Calculated properties

NiAs-type NbS [P63/mmc], -1.5% biaxial strain in the (10-10) plane | DFT-r2SCAN (remark: without LO-TO splitting) | highest phonon wavenumber at q = 0 (without LO–TO splitting): 393 1/cm
dicopper tin trisulfide (Cu$_2$SnS$_3$) [Imm2, orthorhombic], +2% biaxial strain in the (001) plane, other dimensions held | DFT-PBEsol (remark: without LO-TO splitting) | highest phonon wavenumber at q = 0 (without LO–TO splitting): 321 1/cm
WMoIrCo [Pmmm], +1.2% biaxial strain in the (001) plane | PET-OMat-S (machine-learned potential) (remark: without LO-TO splitting) | highest phonon wavenumber at q = 0 (without LO–TO splitting): 201 1/cm
IrRh2Al3 [P4/mmm] | DFT-PBEsol (remark: without LO-TO splitting) | highest phonon wavenumber at q = 0 (without LO–TO splitting): 414 1/cm